Q: What does binary-encounter-Bethe (BEB) theory on Hartree-Fock orbitals with an ωB97M-V threshold give for gaseous Ti(vinyl)(NMe2)3 (name: tris(dimethylamido)(vinyl)titanium) (remark: not checked against measurements)?
A: The peak total electron-impact ionisation cross-section is 31.6 Å² and the incident electron energy at maximum ionization cross section is 76 eV.

Task: estimate the binary-encounter-Bethe (BEB) theory on Hartree-Fock orbitals with an ωB97M-V threshold result for gaseous GaCl2(OCH2CF3) (name: dichloro(2,2,2-trifluoroethoxo)gallium) (remark: this method missed its lab check).
Answer: peak total electron-impact ionisation cross-section 15.3 Å²

Task: estimate the binary-encounter-Bethe (BEB) theory on Hartree-Fock orbitals with an ωB97M-V threshold result for gaseous IF6 (name: iodine hexafluoride) (remark: this method missed its lab check; its ionization threshold is unsure).
Answer: peak total electron-impact ionisation cross-section 8.53 Å²

Q: What does binary-encounter-Bethe (BEB) theory on G0W0 levels//ωB97X-D3(BJ) give for gaseous HfCl4(OH2) (name: aquatetrachlorohafnium) (remark: not checked against measurements)?
A: The peak total electron-impact ionisation cross-section is 20.1 Å² and the incident electron energy at maximum ionization cross section is 70 eV.

Q: What does binary-encounter-Bethe (BEB) theory on G0W0 levels//ωB97X-D3(BJ) give for gaseous AlCl3(NH3) (name: amminetrichloroaluminium) (remark: this method missed its lab check)?
A: The peak total electron-impact ionisation cross-section is 16.1 Å².

Task: estimate the binary-encounter-Bethe (BEB) theory on G0W0 levels//ωB97X-D3(BJ) result for gaseous TaCl4(NEt2) (name: tetrachloro(diethylamido)tantalum) (remark: not checked against measurements).
Answer: peak total electron-impact ionisation cross-section 32.0 Å² and incident electron energy at maximum ionization cross section 70 eV

Task: estimate the binary-encounter-Bethe (BEB) theory on Hartree-Fock orbitals with an ωB97M-V threshold result for gaseous InMe2(AsH3) (name: (arsine)dimethylindium) (remark: this method missed its lab check).
Answer: peak total electron-impact ionisation cross-section 15.9 Å²

Task: estimate the binary-encounter-Bethe (BEB) theory on G0W0 levels//ωB97X-D3(BJ) result for gaseous Si(SiCl3)Cl (name: chloro(trichlorosilyl)silicon) (remark: this method missed its lab check).
Answer: peak total electron-impact ionisation cross-section 20.0 Å²

Q: What does binary-encounter-Bethe (BEB) theory on Hartree-Fock orbitals with an ωB97M-V threshold give for gaseous GeMe3(NEtMe) (name: (ethylmethylamino)trimethylgermane) (remark: this method missed its lab check)?
A: The peak total electron-impact ionisation cross-section is 22.6 Å².

Task: estimate the binary-encounter-Bethe (BEB) theory on Hartree-Fock orbitals with an ωB97M-V threshold result for gaseous BCl2I (name: dichloroiodoborane) (remark: this method missed its lab check).
Answer: peak total electron-impact ionisation cross-section 12.5 Å²

Task: estimate the binary-encounter-Bethe (BEB) theory on Hartree-Fock orbitals with an ωB97M-V threshold result for gaseous ZnMe(CH2Ph) (name: (benzyl)(methyl)zinc) (remark: this method missed its lab check).
Answer: peak total electron-impact ionisation cross-section 21.1 Å²

Task: estimate the binary-encounter-Bethe (BEB) theory on G0W0 levels//ωB97X-D3(BJ) result for gaseous SiCl4 (name: silicon tetrachloride) (remark: this method missed its lab check).
Answer: peak total electron-impact ionisation cross-section 15.6 Å²

Task: estimate the binary-encounter-Bethe (BEB) theory on G0W0 levels//ωB97X-D3(BJ) result for gaseous Zr(OMe)4(NCMe) (name: (acetonitrile)tetramethoxozirconium) (remark: not checked against measurements).
Answer: peak total electron-impact ionisation cross-section 32.2 Å² and incident electron energy at maximum ionization cross section 80 eV

Task: estimate the binary-encounter-Bethe (BEB) theory on G0W0 levels//ωB97X-D3(BJ) result for gaseous W(iPr)F5 (name: pentafluoro(isopropyl)tungsten) (remark: not checked against measurements).
Answer: peak total electron-impact ionisation cross-section 18.1 Å² and incident electron energy at maximum ionization cross section 97 eV

Q: What does binary-encounter-Bethe (BEB) theory on Hartree-Fock orbitals with an ωB97M-V threshold give for gaseous NiS (name: nickel monosulfide) (remark: not checked against measurements)?
A: The peak total electron-impact ionisation cross-section is 7.26 Å² and the incident electron energy at maximum ionization cross section is 72 eV.

Task: estimate the binary-encounter-Bethe (BEB) theory on G0W0 levels//ωB97X-D3(BJ) result for gaseous ReO3(OMe) (name: methoxotrioxorhenium) (remark: not checked against measurements).
Answer: peak total electron-impact ionisation cross-section 13.2 Å² and incident electron energy at maximum ionization cross section 92 eV